DFT results

Calculations on As1 Ga2 N1 (space group P3m1, trigonal) (+1% equibiaxial strain in (0001)) with HISS yield an atomic volume of 16.6 A^3/atom.
Calculations on Zr3Pd4Sb4 (space group I-42m) with PBEsol yield an electron band mass of 0.50 m_0.
With r2SCAN, we obtain for Br5 Cs1 Mg1 Rb2 (space group Immm, orthorhombic) (+0.75% equibiaxial strain in (100)) an atomic volume of 37.7 A^3/atom.
Calculations on Hf2 Mo1 Pt1 (space group Fm-3m, cubic) with WC yield an atomic volume of 17.6 A^3/atom.
Calculations on Ba3 Cl2 I1 P3 Sr3 (space group Cm, monoclinic) with LDA (remark: doubtful) yield an electron band mass of 0.47 m_0.
Calculations on Cl1 Hg1 I2 (space group P1, triclinic) with rVV10 yield a formation energy from the elements of -0.60 eV/atom.
Calculations on gallium(III) antimonide-I (+3% equibiaxial strain in (110)) with PET-OMat-S+D3(BJ) (machine-learned potential) yield an average lattice thermal conductivity at 300 K of 20.55 W m-1 K-1 and a Tr(κ_L)/3 at 300 K with zero isotopic mass variance of 20.97 W m-1 K-1. In experiments on unstrained GaSb (cubic, F-43m), the thermal conductivity is 0.35 W/(cm K) (298 K).
Calculations on Al2 Co3 Ge2 (space group Immm, orthorhombic) (+1% equibiaxial strain in (100)) with HSE06 yield a calculated bandgap of 0.00 eV.